Calculated properties

* InSbSSe2 [P3m1], uniaxial [11-20] strain of -0.5%: r2SCAN+rVV10 median energy of the optical transitions 3.423 eV
* Ac2HfN2O2 [I4/mmm]: r²SCAN median energy of the optical transitions 7.009 eV
* gurimite (barium orthovanadate), uniaxial [1-100] strain of -1%: r²SCAN median energy of the optical transitions 7.996 eV, energy relative to the unstrained cell 0.511 meV/atom, uniaxial stress, positive in tension -0.836 GPa
* AgNCO [Pm]: r2SCAN+rVV10 median energy of the optical transitions 5.777 eV
* SbTeBr [P3m1]: rev-vdW-DF2 median energy of the optical transitions 2.894 eV
* molybdenum ditelluride [P-6m2], P = 2 GPa: r2SCAN+rVV10 median energy of the optical transitions 3.274 eV
* KAlSe2 [I4/mcm], +2.4% biaxial strain in (001), no Poisson relaxation: HSE06+BSE median energy of the optical transitions 5.835 eV
* Al2B6N5P3 [P3m1], +2% [1-100] uniaxial strain, lateral dimensions fixed: GGA-PBEsol median energy of the optical transitions 6.932 eV, energy relative to the unstrained cell 4.134 meV/atom, uniaxial stress, positive in tension 6.750 GPa
* 8H-silicon carbide, shear strain of +3.6% between the [11-20] and [1-100] directions: r²SCAN median energy of the optical transitions 7.991 eV, energy relative to the unstrained cell 8.631 meV/atom, shear stress 7.436 GPa
* FrRbK2Cl4 [P2/m], at the lattice parameters of CsRbK2Cl4: GGA-PBEsol median energy of the optical transitions 10.09 eV
* Sr4O2TeSe [Amm2]: r2SCAN+rVV10 median energy of the optical transitions 6.028 eV
* HgBrI [Cmc21], P = 4 GPa: r²SCAN median energy of the optical transitions 5.222 eV